DFT results

Within PW91, SiTi (space group Cmmm, #65) is found to have a DOS within ~0.4 eV of EF of 0.596 states/eV per atom.

A neutral vacancy on the tungsten sublattice (VW) (next to 1 Ge and 9 Si) in ordered WGe0.5Si1.5 (space group Pm, #6) (simulation box of 24 atoms) was studied in r2SCAN+rVV10, where its DOS within ~0.4 eV of EF equals 0.115 states/eV per atom.

Within PBE, Zn substituting for Pt in orthorhombic PtSi (space group Pnma) (25% Zn) is found to have a DOS within ~0.4 eV of EF of 0.298 states/eV per atom.

Within PBE, a neutral gallium-on-lithium antisite (GaLi) in Ga3Li (space group R-3m, #166) ((111)-oriented, in-plane biaxial strain of -1.6%, supercell size 36 atoms) is found to have a DOS within ~0.4 eV of EF of 0.343 states/eV per atom.

Within PBE, the (11-20) NiAs-type CrTe surface (6.2 Å thick film) is found to have a DOS within ~0.4 eV of EF of 0.495 states/eV per atom, a spin polarization near the Fermi level of 62.72 % and a highest spin magnetic moment among all atomic sites of 3.488 μB.

Within GFN1-xTB (tight binding), a neutral molybdenum-on-tungsten antisite (MoW) (site 1 of 2) in MoNbS8W2 (space group P3m1, #156) (simulation box of 36 atoms) is found to have a DOS within ~0.4 eV of EF of 0.252 states/eV per atom.

A neutral lutetium self-interstitial (Lu_i) in fluorite-type H2Lu (space group Fm-3m, #225) (simulation box of 24 atoms) was studied in r2SCAN (remark: doubtful), where its DOS within ~0.4 eV of EF equals 0.298 states/eV per atom.

Within PBE, a neutral Al vacancy in NiAs-type AlAs (space group P63/mmc) (72-atom cell) (remark: doubtful) is found to have a DOS within ~0.4 eV of EF of 0.283 states/eV per atom.

Substitutional indium (InAl) in hcp Al (2.08% In doping) was studied in PBEsol (remark: doubtful), where its DOS within ~0.4 eV of EF equals 0.396 states/eV per atom.

Within LDA, a neutral sulfur-on-platinum antisite (SPt) (next to 2 S and 4 Se) in Pt3SSe7Ti (space group Pm, #6) (simulation box of 24 atoms) (remark: doubtful: the average over energy may be far from the value at the Fermi level itself, and can even change the other way) is found to have a DOS within ~0.4 eV of EF of 0.269 states/eV per atom.

An antimony atom occupying a tungsten lattice site (SbW) in ordered W0.5Mo0.5N (space group Pmm2, #25) (25% Sb doping) was studied in PBE, where its DOS within ~0.4 eV of EF equals 0.454 states/eV per atom.

An aluminum atom occupying a silicon lattice site (AlSi) in HfMoSi (space group Pnma, #62) (25% Al doping) was studied in MS2, where its DOS within ~0.4 eV of EF equals 0.339 states/eV per atom.

Co4GdNi (space group Cmmm, #65) was studied in PBEsol, where its DOS within ~0.4 eV of EF equals 1.364 states/eV per atom, its spin polarization near the Fermi level equals -59.97 %, its highest spin magnetic moment among all atomic sites equals 6.785 μB and its ΔE_mix vs. P6/mmm GdNi5 and P6/mmm GdCo5 equals 4.674 meV atom⁻¹.

HfTiSi2 (space group Pmc21) was studied in r2SCAN+rVV10, where its DOS within ~0.4 eV of EF equals 0.327 states/eV per atom.

LaAl2Ge2 (space group P-3m1) was studied in PBE, where its DOS within ~0.4 eV of EF equals 0.367 states/eV per atom.

Within PBEsol, C2SiTa (space group P3m1, #156) is found to have a DOS within ~0.4 eV of EF of 0.336 states/eV per atom.

Within LAK, Co3NiSi8 (space group Pm-3m, #221) is found to have a DOS within ~0.4 eV of EF of 0.260 states/eV per atom.

Within LAK, a neutral vacancy on the niobium sublattice (VNb) in CHf2N2Nb (space group P3m1, #156) (simulation box of 24 atoms) is found to have a DOS within ~0.4 eV of EF of 0.162 states/eV per atom.

Within LDA, Ni2Pt4GeSi5 (space group Pm) is found to have a DOS within ~0.4 eV of EF of 0.257 states/eV per atom.

Cu2Ni (space group Fmmm, #69) was studied in PBEsol, where its DOS within ~0.4 eV of EF equals 0.731 states/eV per atom.

Within PBEsol, a neutral vacancy on the niobium sublattice (VNb) in ordered Ta0.5Nb0.5SSe (space group P-6m2, #187) (simulation box of 24 atoms) is found to have a DOS within ~0.4 eV of EF of 0.632 states/eV per atom.

Within revTPSS, a neutral hydrogen interstitial defect (H_i) in AgAl (space group P3m1, #156) (simulation box of 32 atoms) is found to have a DOS within ~0.4 eV of EF of 0.329 states/eV per atom.

AsGa3Sb2 (space group P3m1, #156) was studied in PBEsol (remark: doubtful), where its DOS within ~0.4 eV of EF equals 0.059 states/eV per atom.

A neutral O interstitial in GeSi2C2Sn (space group P3m1) (24-atom cell) was studied in PBE, where its DOS within ~0.4 eV of EF equals 0.090 states/eV per atom.

A neutral S vacancy (next to 2 Sn and 1 Ta) in TaSnS4 (space group P2/m) (24-atom cell) was studied in optB88-vdW, where its DOS within ~0.4 eV of EF equals 0.262 states/eV per atom.

Within PBE+D3(BJ), an antimony atom occupying a selenium lattice site (SbSe) (site 2 of 3) in SSeTi (space group P3m1, #156) (8.33% Sb doping) is found to have a DOS within ~0.4 eV of EF of 0.358 states/eV per atom.

Within PBE, LiMg6MnO8 (space group P4/mmm, #123) is found to have a DOS within ~0.4 eV of EF of 0.037 states/eV per atom, a spin polarization near the Fermi level of 79.48 % and a highest spin magnetic moment among all atomic sites of 3.917 μB.

ordered K0.5Na0.5In0.5Al0.5 (space group I-4m2, #119) was studied in r2SCAN+rVV10, where its DOS within ~0.4 eV of EF equals 0.140 states/eV per atom.

Within LDA, a cadmium atom occupying an indium lattice site (CdIn) in rock salt InP (space group Fm-3m, #225) (1 in every 16 substituted) (remark: doubtful) is found to have a DOS within ~0.4 eV of EF of 0.505 states/eV per atom.

Within GFN1-xTB (tight binding), an oxygen atom occupying a carbon lattice site (OC) in CSi3 (space group P-4m2, #115) (1 in every 8 substituted) is found to have a DOS within ~0.4 eV of EF of 0.078 states/eV per atom.

A cadmium atom occupying a gallium lattice site (CdGa) (site 2 of 3) in ordered PtAl0.25Ga1.75 (space group P-43m, #215) (1 in every 28 substituted) was studied in r2SCAN (remark: doubtful), where its DOS within ~0.4 eV of EF equals 0.328 states/eV per atom.

Within optB88-vdW, ordered PtTe1.75S0.25 (space group P3, #143) is found to have a DOS within ~0.4 eV of EF of 0.376 states/eV per atom.